HSE06 gives Bi3 Cs3 S1 Se5 in Cm, No. 8 a calculated electronic band gap of 1.61 eV.

PBEsol gives Co3Si in Pm-3m a magnetic moment per atom of 0.29 μB per atom.

HSE12s gives dimanganese nitride (Mn₂N) in P6₃/mmc, No. 194 (biaxial ε_∥ = +1.2%, (0001) plane) a lowest optical-branch frequency at the BZ center (negative for an imaginary mode) of 120.2 cm-1.

PBEsol predicts that Hg2 Mg4 S3 Se3 in P3m1, No. 156 has a lowest optical-branch frequency at the BZ center (negative for an imaginary mode) of 19.05 cm-1.

PBEsol gives Al5 Ni1 Sc3 in P6̄2m, No. 189 (using the La₃NiAl₅ cell parameters) a D(E) averaged from about 0.2 eV below to about 0.2 eV above E_F of 0.454 states/eV per atom.

B1WC gives Al1 Ca2 Nb1 O6 in Fm3̄m, No. 225 a mean atomic volume of 11.1 Å3/atom.

r²SCAN gives ZrHfS3Te in P3m1 (remark: doubtful: it includes the strain energy of another functional's geometry) a heat of formation of -1.61 eV per atom.

PBEsol gives In4AlAs2Bi3 in Imm2 a Debye temperature from elastic wave velocities of 175.2 K.